Computed values

Al/Ir-terminated IrAl(110): Al(Me-amd)Cl2* -> AlCl2* + Me-amd*, Me-amd: N,N'-dimethylacetamidinate by optB88-vdW//rev-vdW-DF2 (remark: the same calculation in rev-vdW-DF2 missed its lab check; the top lies below the separated reactants or products) → activation barrier from the adsorbed reactant 0.15 eV, energy of the transition state relative to the gas-phase reactant -2.00 eV
reaction Al(N(CH3)2)(acac)* → Al(acac)* + N(CH3)2* on Al-terminated θ-CuAl2(001), acac: acetylacetonate by rev-vdW-DF2 (remark: this method missed its lab check) → activation barrier from the adsorbed reactant 1.11 eV